Calculated properties

compound; symmetry; system; expt.; theory; result
GaS; Cm; -; GaS (P63/mmc): bulk modulus 37 GPa; rVV10; K_0 36 GPa
PbFCl-type CaHCl; P4/nmm; neutral Ca vacancy, 48-atom cell; -; DD-r²SCANH; total magnetic moment per cell 2 μB